We ran GFN1-xTB (tight binding) on hcp Ir in P63/mmc and found that its total energy with respect to the face-centered cubic phase is 63.34 meV/atom. We ran HSE06 on Sr in Im-3m (remark: doubtful: it includes the strain energy of another functional's geometry) and found that its total energy with respect to the face-centered cubic phase is 29.37 meV/atom.